Calculated properties

Compound	Case	Functional	Remark	Result
clean NiAl(110) slab	surface Ni atom (bonded to H, 6 Al and 4 Ni, and to Si of the adsorbate; level with the adsorbate-free surface's top heavy atom; one of 2 alike) beside intact adsorbed SiH3(NEt2), coverage 1.08 per nm²	r2SCAN ΔSCF on r2SCAN+rVV10 geometries	its lab check passed, but had no case like this	core-level Ni 2p3/2 binding energy (from the Fermi level, calibrated to one measured line) 853.41 eV; core-level Ni 2p3/2 binding-energy shift (relative to the substrate's own line) 0.54 eV; initial-state part of the Ni 2p3/2 shift (relative to the substrate's own line) 0.55 eV; final-state (screening) part of the Ni 2p3/2 shift (relative to the substrate's own line) -0.01 eV
bare, unpassivated NiSi(010) (space group No. 62, Pnma setting, b shortest)	surface Ni atom (bonded to 4 Si, and to 2 C of the adsorbate; 0.2 Å above the adsorbate-free surface's top heavy atom) beside intact adsorbed benzene, coverage 0.89 per nm²	RPBE ΔSCF on r2SCAN+rVV10 geometries	its lab check passed, but had no case like this; the thin slab distorts; the surface is metastable, as it has a lower form; its calibration, in a metal, may not carry over	core-level Ni 2p3/2 binding energy (from the Fermi level, calibrated to one measured line) 853.13 eV